First-principles data

* BiSbTe3 (R3m), atomically thin sheet, 2-layer: HSE06@PBE calculated smallest direct gap 0.721 eV